Compound & Case & Functional & Remark & Result \\
\hline
asymmetric 35.4° grain boundary (1 -4 1)/(-11 -4 5) (Σ27) in bcc Mo & - & r2SCAN + Landauer transport & this method missed its lab check; a form of nearly equal energy has another resistance & area-normalized resistance 0.945 fΩ m²; mean electron reflectivity seen from the (1 -4 1) grain 53.9 %; mean electron reflectivity seen from the (-11 -4 5) grain 53.2 %; Landauer G/A 0.5666 ×10¹⁵ S/m² \\
diamond (carbon) & point defect Re(C) & DD-RSH-CAM & not converged with the cell's size & zero-phonon line for hole capture in charge state -1 3.32 eV; reorganization energy for hole capture by the q = -1 defect 0.04 eV; emission peak energy for radiative hole capture in charge state -1 3.28 eV; spectral width of the emission at room temperature (h⁺ capture, initial q = -1) 0.11 eV \\
a 6-atom Pt cluster on a free monolayer of MoS2, with one top S in 16 missing & unreacted with the surface & rev-vdW-DF2 & the same calculation in r2SCAN+rVV10 missed its lab check; the flat form isn't level & energy of the heaped or upright form less the flat-lying form -1.91 eV \\
CH2C(CH)NC(CH3)NC(CH2)CH2 adsorbed on Ni-terminated δ-Ni2Si(100) (axes b < a < c) & - & rev-vdW-DF2 & this method missed its lab check & ΔEf (vs. CH4(g), NH3(g), H2(g)) 8.23 eV \\
amorphous In-Ga-Zn-O (In:Ga:Zn = 1:1:4) & Zn atom (neighbours O at 1.97, 2.01, 2.03 and 2.12 Å; nearest metal Zn at 2.90 Å; 2.29 Å from the defect) at an O vacancy (charge +1; the missing O was bonded to 2 In and 2 Zn; nearest metals In at 1.7 Å, Zn at 2.0 Å, Zn at 2.3 Å, Ga at 3.0 Å and In at 3.1 Å) & LAK on r2SCAN geometries & not checked against measurements; a learned potential made the glass; the isotropic part lacks core polarization; this form is never the stable one in HSE06 & ⁶⁷Zn Fermi contact coupling constant 33.0 MHz; principal value of A(⁶⁷Zn) with the smallest magnitude 29.5 MHz; principal ⁶⁷Zn hyperfine coupling constant of intermediate magnitude 31.7 MHz; ⁶⁷Zn hyperfine coupling Azz (largest-magnitude principal value) 37.8 MHz \\
the third transition state in the aqueous cleavage of the Si-Si bond of Si(OSiH3)3-SiH3 (a cluster model of silicon under its native oxide) by OH⁻ & 3 further explicit waters, etchant at 1 mol/L, associative path; at this point: H transfer & ωB97M-V/SMD//B3LYP-D4 & - & IAO partial charge of the central Si 1.92 e; intrinsic atomic orbital (IAO) charge of the departing silicon -0.12 e \\
decomposition of adsorbed Al(CH3)Cl2 to adsorbed AlCl2 and adsorbed CH3 on the Ru(0001) surface & - & harmonic transition-state theory on rev-vdW-DF2 & this method missed its lab check on barriers; a bond is so stretched that an adsorbate may be little more than its pieces; no saddle, as the path falls straight to the products & log10(k1/s⁻¹), forward step, T = 200 °C 9.5; log10(k1/s⁻¹), forward step, T = 300 °C 9.8; log10(k1/s⁻¹), forward step, T = 400 °C 10.0 \\
amorphous Al2O3 with 7.2 OH per nm² & reaction O-H* + Mo(NtBu)2(NMe2)2 → O-Mo(NtBu)2(NMe2)* + HNMe2 (Mo(NtBu)2(NMe2)2 = bis(tert-butylimido)bis(dimethylamido)molybdenum), 2.22 nm² cell, gas at 10 Pa & transition-state theory on optB88-vdW//r2SCAN+rVV10 & r2SCAN+rVV10 missed its lab check on sticking probabilities; includes a surface proton's move; no saddle was found; one patch of a glass that a learned potential made; the path is probably at a poor site; the slab has a lower form & log10 of the site-normalized net reaction rate in s⁻¹ at 150 °C, with competing channels neglected 3.1; log10 of the site-normalized net reaction rate in s⁻¹ at 250 °C, with competing channels neglected 2.6; log10 of the site-normalized net reaction rate in s⁻¹ at 350 °C, with competing channels neglected 2.1; log10 of the site-normalized net reaction rate in s⁻¹ at 450 °C, with competing channels neglected 1.8 \\